We ran r2SCAN+rVV10 on a (10-10) slab of Sr4CoO6 in R-3c (spin-paired calculation) and found that its work function is 4.2 eV.
We ran r²SCAN on the (010) surface of BiIn2Te3 in Immm and found that its work function is 4.3 eV.
When a (113) slab of ScRh2Sn2 in Pmmn is calculated with r²SCAN, the work function is 4.2 eV.
When a (001) slab of Sc4N in C2/c is calculated with r2SCAN+rVV10, the work function is 3.3 eV.
When a (010) slab of Tb2GaTe in Cmcm is calculated with r²SCAN, the work function is 3.6 eV.
We ran r²SCAN on a (211) slab of Zr2MoSi2 in P4/mbm and found that its work function is 4.1 eV.
We ran r2SCAN+rVV10 on a (001) slab of Sc6Pt5 in Immm and found that its work function is 3.2 eV.
When a (001) slab of Mn5B3 in I4/mcm is calculated with r²SCAN, the work function is 4.6 eV.
When a (110) slab of Ti2IrB2 in Pnnm is calculated with r²SCAN, the work function is 4.2 eV.
When the (40-1) surface of Au2TlBi2 in C2/m is calculated with r2SCAN+rVV10, the work function is 4.2 eV.
We ran r²SCAN on a (10-12) slab of LaPdSn in P63/mmc and found that its work function is 3.3 eV.
When a (001) slab of MnP-type palladium monogermanide in Pnma is calculated with GGA-PBEsol, the work function is 4.5 eV.
When a (312) slab of Fe7Co4Ga in Cmmm is calculated with r²SCAN, the work function is 4.9 eV.
We ran r²SCAN on a (110) slab of TaRhP in Pnma and found that its work function is 4.5 eV.
When a (101) slab of L10 CuAu in P4/mmm is calculated with r2SCAN+rVV10, the work function is 5.0 eV.
When a (210) slab of NbCuSi in Pnma is calculated with r²SCAN, the work function is 4.7 eV.
When the (101) surface of LiPd2Tl in I4/mmm is calculated with r²SCAN, the work function is 3.3 eV.
We ran r²SCAN on a (11-20) slab of Ta4Nb3 in R-3m and found that its work function is 4.7 eV.
When a (111) slab of Th2C in Fd-3m is calculated with r²SCAN, the work function is 3.5 eV.
When a (211) slab of Hf3Ge in P42/n is calculated with r²SCAN, the work function is 4.2 eV.
When a (201) slab of Rb3Au7 in Cmmm is calculated with r²SCAN, the work function is 2.9 eV.
When the (01-11) surface of PdAuSn2 in P-3m1 is calculated with RPBE, the work function is 4.3 eV.
We ran r²SCAN on a (0001) slab of WRh3 in P63/mmc and found that its work function is 5.3 eV.
When the (0001) surface of Ti3Bi2 in R-3m is calculated with r²SCAN, the work function is 4.5 eV.